{"compound": "additional Ar atom in a-WSi2", "system": "average over simulation cells, without tunneling correction", "method": "RPBE + harmonic transition-state theory on rescaled r2SCAN geometries and vibrations", "remark": "not checked against measurements; a site's energy may be too low, if the glass itself settled; a cell of the glass isn't fully settled; the settled glass's own saddles weren't calculated, which makes the barrier unsure; a most stable site has a host atom moved to another place, and a lower one may have been missed; the chain of hops may not join up in DFT; mostly host atoms move at a saddle, so the prefactor is poor; for H in metallic glasses such barriers are mostly above the measured ones; a learned potential made the glass; may be off by several orders of magnitude", "log10 of the diffusivity in m²/s (25 °C)": -80.9, "log10 of the diffusivity in m²/s (100 °C)": -66.0, "log10 of the diffusivity in m²/s (400 °C)": -39.6}